Computed values

| crystal | space group | system | method | remark | ²⁹Si a_iso [MHz] | ²⁹Si anisotropic HFCC A_aniso (A∥ = A_iso + 2A_aniso) [MHz] |
|---|---|---|---|---|---|---|
| diamond cubic Si | Fd-3m | C on Si's site next to a vacancy of Si, charge -1, spin 1/2, about Cs symmetry, nucleus: Si with 4 Si at 2.35 to 2.36 Å, 5.88 Å from the atom with the most spin | r²SCAN on HSE06 geometries | the isotropic part lacks core polarization | -14.2 | -1.92 |